Computed values

When a C atom (bonded to H and 2 C; 3.2 Å above the adsorbate-free surface's top heavy atom) of intact adsorbed pyridine on (1-102) face of alpha-phase Al2O3, hydroxylated to 4.1 terminally bound and 4.1 bridge-bonded OH per nm² (0.82 nm⁻² coverage) is calculated with HSE06 ΔSCF on r2SCAN+rVV10 geometries, the C 1s BE (vs. E_vac of the adsorbate-free surface, one-point calibration to experiment) is 290.72 eV.
When a C atom (in C8H13Pt; bonded to H and 2 C, and to 3 Ta of the surface) of reacted Pt(MeCp)Me3 (split into C8H13Pt (on Ta) and CH3 (on Ta)) on bare Ta(110) (coverage 0.81 per nm²) is calculated with PBEsol ΔSCF on r2SCAN+rVV10 geometries (remark: its lab check passed, but had no case like this; other products may be lower), the C 1s BE (vs. E_F, one-point calibration to experiment) is 284.37 eV.
We ran HSE06 ΔSCF on r2SCAN+rVV10 geometries on a C atom (in C6H17HfN2O; bonded to 2 H, N and C; C-N 1.46 Å, C-C 1.53 Å) of the adsorbed product of the step O-Hf(NEtMe)3* + H2O → O-Hf(NEtMe)2(OH)* + HNEtMe (earlier: Hf(NEtMe)4 binds at O-H and loses NEtMe as HNEtMe) on amorphous InGaZnO4 bearing 6.9 OH groups per square nanometer (0.86 nm⁻² coverage) (remark: its lab check passed, but had no case like this; one small patch, and a learned potential made the glass; the surface is metastable, as it has a lower form; the product may have lower forms) and found that its C 1s BE (vs. E_vac of the adsorbate-free surface, one-point calibration to experiment) is 289.76 eV.
We ran PBEsol ΔSCF on r2SCAN+rVV10 geometries on a C atom (in C3NiO3; bonded to O and Ni, and to Rh of the surface; one of 2 alike) of the adsorbed product of the step Ni(CO)4 → Ni(CO)3* + CO* on adsorbate-free Rh (111) facet (1.01 nm⁻² coverage) (remark: its lab check passed, but had no case like this; the product may have lower forms) and found that its C 1s BE (vs. E_F, one-point calibration to experiment) is 285.80 eV.
When a C atom (bonded to 3 H and Al; C-Al 1.99 Å) of intact adsorbed AlMe3 on bare m-HfO2(-111) surface (0.76 nm⁻² coverage) is calculated with HSE06 ΔSCF on r2SCAN+rVV10 geometries (remark: its lab check passed, but had no case like this), the C 1s BE (vs. E_vac of the adsorbate-free surface, one-point calibration to experiment) is 288.31 eV.
When a C atom (in C6H19AlN3; bonded to 3 H and N; C-N 1.45 Å; one of 4 alike) of reacted Al(NMe2)3 (turned into C6H19AlN3 (with H from the slab, on O)) on OH/H-terminated Si(100)-(2×1) (one of each per dimer, all OH on the same side of the dimer row) (0.85 nm⁻² coverage) is calculated with HSE06 ΔSCF on r2SCAN+rVV10 geometries (remark: its lab check passed, but had no case like this; the surface is metastable, as it has a lower form; other products may be lower), the C 1s BE (vs. E_vac of the adsorbate-free surface, one-point calibration to experiment) is 290.26 eV.
When a C atom (in CO; bonded to O, and to 3 Cu of the surface) of the adsorbed product of the step CoCp(CO)2 → Co(C5H5)(CO)* + CO* on adsorbate-free Cu (111) facet (1.14 nm⁻² coverage) is calculated with r2SCAN ΔSCF on r2SCAN+rVV10 geometries (remark: its lab check passed, but had no case like this; not fully relaxed in its magnetic state; the product may have lower forms), the C 1s BE (vs. E_F, one-point calibration to experiment) is 285.65 eV.
When a C atom (in C12H31MoN4, which has no bond to the surface; bonded to 3 H and N; C-N 1.45 Å) of reacted Mo(NtBu)2(NMe2)2 (turned into C12H31MoN4 (with H from the slab, with no bond to the surface)) on H-covered Ru(0001) (θ = 1 ML, fcc sites) (0.63 nm⁻² coverage) is calculated with RPBE ΔSCF on r2SCAN+rVV10 geometries (remark: its lab check passed, but had no case like this; other products may be lower; a charge-transfer final state, so the main line may lie higher), the C 1s BE (vs. E_F, one-point calibration to experiment) is 285.91 eV.
We ran r2SCAN ΔSCF on r2SCAN+rVV10 geometries on a C atom (in CO; bonded to O, and to Al of the surface) of the adsorbed product of the step Co(C5H5)(CO)* → Co(C5H5)* + CO* (earlier: CoCp(CO)2 dissociates at its bond to CO) on adsorbate-free Al (111) facet (0.91 nm⁻² coverage) (remark: its lab check passed, but had no case like this; the product may have lower forms) and found that its C 1s BE (vs. E_F, one-point calibration to experiment) is 285.75 eV.
We ran PBEsol ΔSCF on r2SCAN+rVV10 geometries on a C atom (in C6H20AlN3; bonded to 3 H and N; C-N 1.45 Å) of reacted Al(NMe2)3 (turned into C6H20AlN3 (with H2 from the slab, on O)) on α-quartz SiO2(0001) with a geminal silanol density of 9.7 nm⁻² (0.70 nm⁻² coverage) (remark: its lab check passed, but had no case like this; other products may be lower) and found that its C 1s BE (vs. E_vac of the adsorbate-free surface, one-point calibration to experiment) is 291.12 eV.
When a C atom (bonded to 2 H, O and C) of intact adsorbed EtOH on fluorinated anatase TiO2(101), with 5.2 terminal F and 5.2 bridging F per nm² (coverage 0.86 per nm²) is calculated with r2SCAN ΔSCF on r2SCAN+rVV10 geometries (remark: its lab check passed, but had no case like this), the C 1s BE (vs. E_vac of the adsorbate-free surface, one-point calibration to experiment) is 292.86 eV.
When a C atom (in C6H17N2Si; bonded to 3 H and Si) of reacted SiMe2(NMe2)2 (split into C6H17N2Si (on N and Si) and H (on N)) on clean β-Si3N4(0001) surface (0.67 nm⁻² coverage) is calculated with r2SCAN ΔSCF on r2SCAN+rVV10 geometries (remark: its lab check passed, but had no case like this; the surface is metastable, as it has a lower form; other products may be lower), the C 1s BE (vs. E_vac of the adsorbate-free surface, one-point calibration to experiment) is 289.95 eV.
We ran RPBE ΔSCF on r2SCAN+rVV10 geometries on a C atom (in C11H10Co2O5; bonded to O and Co, and to 3 Mo of the surface; one of 4 alike) of the adsorbed product of the step CCTBA → CO* + C11H10Co2O5* (CCTBA dissociates at its Co-C bond) on adsorbate-free Mo (110) facet (0.89 nm⁻² coverage) (remark: its lab check passed, but had no case like this; the product may have lower forms) and found that its C 1s BE (vs. E_F, one-point calibration to experiment) is 284.69 eV.
When a C atom (bonded to 3 H and Al; one of 2 alike) of intact adsorbed AlMe2Cl on AlN(10-10) surface with every topmost Al capped by one OH and every topmost N by one H (1.08 nm⁻² coverage) is calculated with PBEsol ΔSCF on r2SCAN+rVV10 geometries (remark: its lab check passed, but had no case like this; the surface is metastable, as it has a lower form), the C 1s BE (vs. E_vac of the adsorbate-free surface, one-point calibration to experiment) is 287.90 eV.
We ran PBEsol ΔSCF on r2SCAN+rVV10 geometries on a C atom (bonded to 3 H and C; one of 2 alike) of intact adsorbed acetone on bare monoclinic ZrO2(-111) (coverage 0.75 per nm²) (remark: its lab check passed, but had no case like this; a bond of the surface opens) and found that its C 1s BE (vs. E_vac of the adsorbate-free surface, one-point calibration to experiment) is 289.48 eV.
We ran RPBE ΔSCF on r2SCAN+rVV10 geometries on a C atom (in C4H12HfN2; bonded to 3 H and N; C-N 1.46 Å; one of 3 alike) of the adsorbed product of the step Hf(NMe2)3* → Hf(NMe2)2* + NMe2* (earlier: Hf(NMe2)4 dissociates at its bond to NMe2) on bare TiN (100) substrate (0.86 nm⁻² coverage) (remark: its lab check passed, but had no case like this; the program warned about the relaxation's electronic state; the product may have lower forms) and found that its C 1s BE (vs. E_F, one-point calibration to experiment) is 286.33 eV.
When a C atom (in C2H6Al; bonded to 3 H and Al; one of 2 alike) of reacted AlMe3 (split into C2H6AlCl (with Cl from the slab, on Cl) and CH3 (on Si)) on Si0.5Ge0.5(100)-(2×1), with one Cl on each dimer atom (coverage 0.82 per nm²) is calculated with HSE06 ΔSCF on r2SCAN+rVV10 geometries (remark: its lab check passed, but had no case like this; one random arrangement of the alloy; other products may be lower), the C 1s BE (vs. E_vac of the adsorbate-free surface, one-point calibration to experiment) is 288.52 eV.
We ran RPBE ΔSCF on r2SCAN+rVV10 geometries on a C atom (bonded to 3 H and C) of intact adsorbed RuCpEt(CO)2 on adsorbate-free W (110) facet (0.88 nm⁻² coverage) (remark: its lab check passed, but had no case like this) and found that its C 1s BE (vs. E_F, one-point calibration to experiment) is 284.60 eV.
When a C atom (bonded to H and 2 C, and to Ta of the surface; C-C 1.45 to 1.46 Å, C-surface Ta 2.36 Å; one of 2 alike) of intact adsorbed CoCp2 on clean c-TaN(100) with a distorted structure (0.65 nm⁻² coverage) is calculated with PBEsol ΔSCF on r2SCAN+rVV10 geometries (remark: its lab check passed, but had no case like this; the thin slab distorts; the surface is metastable, as it has a lower form; partly dissociated, with a bond stretched by over 18%; the slab is probably too thin, so it may be 0.4 eV off), the C 1s BE (vs. E_F, one-point calibration to experiment) is 284.13 eV.
When a C atom (bonded to O and Mo; one of 3 alike) of intact adsorbed Mo(CO)6 on clean C54-TiSi2(001) (0.64 nm⁻² coverage) is calculated with RPBE ΔSCF on r2SCAN+rVV10 geometries (remark: its lab check passed, but had no case like this; the thin slab distorts; the surface is metastable, as it has a lower form; at best metastable, as a reacted form is lower), the C 1s BE (vs. E_F, one-point calibration to experiment) is 285.90 eV.
We ran r2SCAN ΔSCF on r2SCAN+rVV10 geometries on a C atom (in C5O5W; bonded to O and W; one of 3 alike) of the adsorbed product of the step W(CO)6 → W(CO)5* + CO* on adsorbate-free Ir (111) facet (0.98 nm⁻² coverage) (remark: its lab check passed, but had no case like this; the product may have lower forms) and found that its C 1s BE (vs. E_F, one-point calibration to experiment) is 285.66 eV.
We ran HSE06 ΔSCF on r2SCAN+rVV10 geometries on a C atom (bonded to 3 H and Ga; one of 3 alike) of intact adsorbed GaMe3 on hydroxylated MgO(111), with 13.1 bridging OH per nm² (coverage 1.09 per nm²) (remark: its lab check passed, but had no case like this) and found that its C 1s BE (vs. E_vac of the adsorbate-free surface, one-point calibration to experiment) is 286.83 eV.
We ran PBEsol ΔSCF on r2SCAN+rVV10 geometries on a C atom (in C2H3O2; bonded to 2 O and C) of reacted acetic acid (split into C2H3O2 (on Y) and H (on O)) on hydroxylated bixbyite Y2O3(111), with 3.1 bridging OH per nm² (coverage 0.52 per nm²) (remark: its lab check passed, but had no case like this; other products may be lower; less sure, as electrons probably drifted into a level that the hole pulls down) and found that its C 1s BE (vs. E_vac of the adsorbate-free surface, one-point calibration to experiment) is 292.60 eV.
When a C atom (bonded to H and 2 C, and to Si of the surface) of intact adsorbed acetylacetone (enol) on clean 4H-SiC(11-20) surface (0.93 nm⁻² coverage) is calculated with PBEsol ΔSCF on r2SCAN+rVV10 geometries (remark: at best metastable, as a reacted form is lower), the C 1s BE (vs. E_vac of the adsorbate-free surface, one-point calibration to experiment) is 289.21 eV and the carbon 1s core-electron binding energy shift (ΔCEBE) from the same level in the substrate is 1.11 eV.